compound	case	method	remark	result
H–Si(100)(2×1) with one Si–H bond per dimer atom	Br atom (in Br3Hf; bonded to Hf; one of 3 alike) of the adsorbed product of the step Si-H* + HfBr4 → Si-HfBr3* + HBr, adsorbate coverage of 0.85 per nm²	r²SCAN ΔSCF on r²SCAN+rVV10 geometries	not checked against measurements; the product may have lower forms	chemical shift ΔEb of the bromine 3d5/2 binding energy relative to bromine bonded to hafnium in HfBr4 vapour -1.52 eV; Br 3d5/2 initial-state shift vs. Hf-bound Br in HfBr4(g) -0.09 eV; Br 3d5/2 core-level shift minus its initial-state part, relative to Br bonded to Hf in gas-phase HfBr4 -1.43 eV
H-covered Ru(0001) (θ = 1 ML, fcc sites)	Br atom (bonded to Ru of the surface) of reacted Br2 (split into 2 × Br (on Ru)), adsorbate coverage of 0.99 per nm²	RPBE ΔSCF on r²SCAN+rVV10 geometries	not checked against measurements; other products may be lower	Br 3d5/2 core-level shift (CLS) in binding energy from Br bonded to Br in the free Br2 molecule, after addition of the adsorbate-free work function -5.37 eV